| formula | space group | case | theory | remark | result |
|---|---|---|---|---|---|
| surface reaction AlClI* → AlCl* + I* over η2-CuAl(001) (Al/Cu termination, b < c < a setting) | - | - | harmonic transition-state theory on RPBE//rev-vdW-DF2 | - | log10(k$_{f}$/s⁻¹) at 200 °C 9.4; log10(k$_{f}$/s⁻¹) at 300 °C 10.0; log10(k$_{f}$/s⁻¹) at 400 °C 10.3; log10 k$_{b}$ (s⁻¹ per site, unit coverages) at 300 °C 9.2 |
| SiO$_{2}$(101) (α-cristobalite, 4.9 single silanols/nm²) | - | reaction O-SiH(NMe2)2* + H2O → O-Si(NMe2)2(OH)* + H2 (co-reactant's ligand exchange; following O-H* + SiH(NMe2)3 → O-SiH(NMe2)2* + HNMe2; the grafted Si is bonded to one O of the surface), in-plane supercell area of 1.63 nm² | r²SCAN+rVV10 | - | E$_{HOMO}$ − E$_{vac}$ of the slab before the reaction step -5.45 eV; slab LUMO energy relative to vacuum before the reaction step -1.02 eV; Δμ$_{z}$ per cell at the TS relative to the surface before reaction (z along the outward normal) 0.00 e Å |
| InAlP$_{2}$ | P-4m2, #115 | Co$_{In}$ | r2SCAN meta-GGA | - | number of unpaired electrons in the +1 charge state 1; number of unpaired electrons in the 0 charge state 2; number of unpaired electrons in the -1 charge state 3; number of unpaired electrons in the -2 charge state 2; m$_{loc}$(Co), q = +1, PAW-sphere projection 1.31 μB; m$_{loc}$(Co), q = 0, PAW-sphere projection 1.85 μB |
| (Ca, Hf) co-doped layered hexagonal GaN with 16.7% Ca and 16.7% Hf on the cation sites, layers held flat | - | epitaxially strained to the (0001) plane of the wurtzite phase at -2% biaxial strain, single Ga$_{32}$Ca$_{8}$Hf$_{8}$N$_{48}$ SQS | DFT-LDA | not checked against measurements | relative energy with respect to the wurtzite film 411.0 meV per formula unit |
| the reaction Ru(chd)(CO)3* → Ru(chd)(CO)2* + CO* on Ru(0001) precovered with 3.8 CO per nm² | - | 1.59 nm² cell, chd: 1,3-cyclohexadiene | rev-vdW-DF2 | this method missed its lab check on clean surfaces' barriers | activation energy from the adsorbed reactant 0.14 eV; transition-state energy referenced to the vapor-phase reactant -3.64 eV; transition-state destabilisation relative to the clean surface, both energies referenced to the gas (positive = less stable) -0.10 eV |
| Si diffusion along the coincidence interface of Cu(111) with bcc Ta(110) | - | 14:10 interface supercell, azimuthal rotation 10.2°, misfit strain of 3.1% and -2.7% taken up by Ta | RPBE | the same calculation in r2SCAN missed its lab check; an idealized interface | activation energy for migration of the Si interstitial or interstitialcy along [-101] 0.97 eV; activation energy for migration of the Si interstitial or interstitialcy along [1-21] 0.97 eV |
| a-In-Ga-O (cation ratio In:Ga = 1:5) | - | H atom (neighbours Ga at 1.61 Å (which has 4 O); nearest O at 2.71 and 2.81 Å) at an O vacancy holding one H (charge 0; as H on metal; the missing O was bonded to 1 In and 2 Ga; nearest metals Ga at 1.9 Å, In at 2.2 Å, Ga at 2.3 Å, Ga at 3.1 Å and Ga at 3.5 Å) | r2SCAN meta-GGA | not checked against measurements; a learned potential made the glass; this form is never the stable one in HSE06 | Fermi contact term of the ¹H hyperfine interaction 3.0 MHz; ¹H hyperfine interaction along the principal axis of weakest coupling 2.1 MHz; second-strongest principal hyperfine coupling to the hydrogen-1 nucleus 2.2 MHz; principal value of A(¹H) with the largest magnitude 4.6 MHz |
| hydroxylated alpha-phase Al$_{2}$O$_{3}$ (1-102) carrying terminal OH at 4.1 nm⁻² and bridging OH at 4.1 nm⁻² | - | ordered monolayer of the aminosilane C22H49NSi (O-H* + R-SiMe2(NMe2) → O-SiMe2R* + HNMe2, R = octadecyl), Γ = 2.05 molecules nm⁻², 1/cell | rev-vdW-DF2 | this kind of calculation missed its lab check; such changes were mostly too negative | ΔΦ (vacuum level shift, no band bending) 0.08 eV |
| O vacancy with 2 neighboring O replaced by 2 N, near the a-HfO$_{2}$/a-In$_{2}$O$_{3}$ interface | - | in the amorphous In$_{2}$O$_{3}$, 1.3 Å away from interface 1 | r2SCAN meta-GGA | one site in one model; the glass itself may hold the carrier; the defect moves or rebonds away from this site; an unsure charge correction; the same calculation in HSE06 missed its lab check | (+6/+5) charge transition level above the VBM of amorphous In$_{2}$O$_{3}$ 0.85 eV |
| amorphous In-Ga oxide (In:Ga = 2:1) | - | O atom (bonded to 3 In and 1 Ga; to 2 In and 1 Ga without the defect; 3.69 Å from the defect) at interstitial H (charge +1; as a hydroxyl; nearest metals In at 2.6 Å, In at 2.8 Å, In at 2.8 Å, Ga at 3.3 Å and In at 3.6 Å) | r2SCAN meta-GGA | such values missed their lab check; a learned potential made the glass | ¹⁷O quadrupole coupling constant (C_Q) 2.82 MHz; electric field gradient asymmetry parameter 0.27 |
| H_i near the HfO$_{2}$/GaN(0001) interface | - | 1.2 Å into the GaN from interface 1, the Ga face, (0001), of GaN against HfO2, bonded to 1 N at charge +1, bonded to 1 Ga + 1 Hf at charge -1 | HISS | one site in one model; a metastable level in HSE06; includes a wider rearrangement of the stack; the H stays a proton, with its electrons on the stack's own atoms; the same calculation in HSE06 missed its lab check | energy of the +1/0 transition level relative to the valence-band edge of GaN 3.12 eV |
| Sr-site-substituted SrTiO$_{3}$ in the perovskite structure (4 Ba per 8 f.u.) | - | one quasi-random cell, (110) film clamped to the lattice of SrRuO3, space group Ama2, pseudocubic axes a ≤ b | r²SCAN+rVV10 | this method missed its lab check; functionals give different space groups; for one orientation of the dopants; the cell is polar, so this may be a frozen ferroelectric's response; r2SCAN+rVV10 missed a lab check of how strain shifts anatase's soft mode; omits the quantum motion that keeps real SrTiO3 non-polar | wavenumber of the soft transverse optical phonon polarised along a 158 cm^-1; b-axis soft-mode frequency 158 cm^-1; soft phonon frequency for polarization along c 68 cm^-1; soft-mode share of the a-axis lattice permittivity 0.23; soft-mode dielectric strength normalised to the sum over all polar phonons (E ∥ b) 0.23; soft-mode dielectric strength normalised to the sum over all polar phonons (E ∥ c) 0.96 |